Computed values

Calculations on a neutral cobalt antisite on the vanadium site (Co_V) in cubic ZrVCo4 (#216) (calculated in a cell of 24 atoms) with MGGAC yield an electronic density of states near the Fermi level (within about 0.4 eV) of 0.824 states/eV per atom, a spin polarization P close to the Fermi level of -22.34 %, a cell spin magnetic moment of 28.73 Bohr magnetons and a largest single-site spin moment (m_max) of 1.878 Bohr magnetons.

Calculations on tetragonal Fe6GeSi (#123) with DFT-r2SCAN yield an electronic density of states near the Fermi level (within about 0.4 eV) of 0.526 states/eV per atom, a spin polarization P close to the Fermi level of -11.30 % and a largest single-site spin moment (m_max) of 2.551 Bohr magnetons.

With LAK, we obtain for orthorhombic MgCdZr6 (#65) an electronic density of states near the Fermi level (within about 0.4 eV) of 0.915 states/eV per atom.

Calculations on tetragonal TaPd (#129) with rMS-RPBEl yield an electronic density of states near the Fermi level (within about 0.4 eV) of 0.574 states/eV per atom.

Calculations on beryllium incorporated on the aluminum sublattice (BeAl) in tetragonal copper aluminate (CuAl2O4) (#141) (1 of 8 replaced) with DFT-HSE06 yield an electronic density of states near the Fermi level (within about 0.4 eV) of 0.108 states/eV per atom, a spin polarization P close to the Fermi level of -86.48 %, a cell spin magnetic moment of 5 Bohr magnetons and a largest single-site spin moment (m_max) of 0.896 Bohr magnetons.

With vdW-DF, we obtain for a neutral vacant zinc site (VZn) (site 3 of 5) in tetragonal Sr2IrZn7 (#115) (calculated in a cell of 30 atoms) an electronic density of states near the Fermi level (within about 0.4 eV) of 0.484 states/eV per atom.

With mBEEF, we obtain for a neutral W vacancy in TiW2 (Fd-3m) (24-atom cell) an electronic density of states near the Fermi level (within about 0.4 eV) of 0.778 states/eV per atom.

With DFT-HSE06, we obtain for aluminum incorporated on the cobalt sublattice (AlCo) in a sheet of CoPtSe4 (1 of 6 replaced) an electronic density of states near the Fermi level (within about 0.4 eV) of 0.332 states/eV per atom.

Calculations on magnesium incorporated on the tantalum sublattice (MgTa) in trigonal tantalum diboride (TaB2) (#164) (1 of 18 replaced) with optB88-vdW yield an electronic density of states near the Fermi level (within about 0.4 eV) of 0.306 states/eV per atom.

Calculations on orthorhombic BaCoGa4 (#51) with DFT-PBEsol yield an electronic density of states near the Fermi level (within about 0.4 eV) of 0.463 states/eV per atom.

With HISS, we obtain for iodine incorporated on the selenium sublattice (ISe) (site 4 of 4) in trigonal SnPtSe4 (#164) (1 of 24 replaced) an electronic density of states near the Fermi level (within about 0.4 eV) of 0.164 states/eV per atom.

Calculations on a neutral Y interstitial in Y4AsSe3 (Pm-3m) (32-atom cell) with r2SCAN+D3(BJ) yield an electronic density of states near the Fermi level (within about 0.4 eV) of 0.429 states/eV per atom.

Calculations on hafnium incorporated on the zirconium sublattice (HfZr) (13-fold site) in tetragonal Zr6Sn2O (#128) (1 of 24 replaced) with DFT-HSE06 yield an electronic density of states near the Fermi level (within about 0.4 eV) of 0.474 states/eV per atom.

Calculations on a neutral vacant iridium site (VIr) (11-fold site) in rhombohedral Mg2Ta2Ir3 (#166) (calculated in a cell of 28 atoms) with DFT-r2SCAN yield an electronic density of states near the Fermi level (within about 0.4 eV) of 0.394 states/eV per atom.

With DFT-HSE06, we obtain for MnFe5Co6 (C2/m) an electronic density of states near the Fermi level (within about 0.4 eV) of 0.122 states/eV per atom, a spin polarization P close to the Fermi level of 85.34 % and a largest single-site spin moment (m_max) of 3.604 Bohr magnetons.

With DFT-PBEsol, we obtain for silver incorporated on the rhodium sublattice (AgRh) in tetragonal ScRh2Pt (#123) (6.25% Ag-doped) an electronic density of states near the Fermi level (within about 0.4 eV) of 0.869 states/eV per atom.